Computed values

TaV<sub>3</sub>CrRh in Pm
functional: r²SCAN
volume: 13.8 Å³ per atom

Pt<sub>4</sub>NiCo<sub>5</sub> in Cmmm
functional: r2SCAN+rVV10
volume: 12.7 Å³ per atom

HgCd<sub>2</sub> in I4/mmm
functional: r²SCAN
volume: 22.9 Å³ per atom

Mg4Zr3TiO12 in P-1
functional: r²SCAN
volume: 11.0 Å³ per atom

HfVSn<sub>2</sub>O<sub>8</sub> in Immm
functional: vdW-DF2
volume: 12.6 Å³ per atom

Ca2YAu3 in Cmmm
functional: LDA
volume: 21.5 Å³ per atom

Sc<sub>4</sub>P<sub>3</sub>S in Cmmm
functional: PET-OMAD-S (machine-learned potential)
volume: 17.8 Å³ per atom

Cd<sub>3</sub>ZnSTe<sub>3</sub> in R3m
functional: HSE
volume: 31.1 Å³ per atom

HfPtSi<sub>2</sub> in Pmn2<sub>1</sub>
functional: MACE-MPA-0 (machine-learned potential)
volume: 15.5 Å³ per atom

Hf4MnFe3 in P4/mmm
functional: GGA-PBEsol
volume: 14.9 Å³ per atom

HfTi<sub>2</sub>Co<sub>2</sub>Li<sub>3</sub> in Ama2
functional: MACE-MPA-0 (machine-learned potential)
volume: 15.7 Å³ per atom

ScZrN<sub>2</sub> in P4/mmm
functional: GGA-PBEsol
volume: 11.4 Å³ per atom